Simulation summary

crystal & space group & theory & result \\
\hline
Y6PtP2S3 & C2/m, no. 12 & r²SCAN & reflectivity for light of wavelength 450 nm 24 %; reflectivity for light of wavelength 550 nm 20 %; reflectivity for light of wavelength 633 nm 31 %; reflectivity for light of wavelength 650 nm 34 % \\
YSc3Ag4 & P4/mmm & r²SCAN & worst-axis ρ0λ 14.4 ×10⁻¹⁶ Ω m² \\
K3YSc2S6 & C2/m & r²SCAN & average volume per atom 24.0 Å³/atom \\
ErSCl & Pmmn & r²SCAN+rVV10 & elastic constant C11 96.6 GPa; elastic constant C12 24.6 GPa; elastic constant C13 13.8 GPa; elastic constant C22 138 GPa; elastic constant C23 9.3 GPa; elastic constant C33 28.1 GPa \\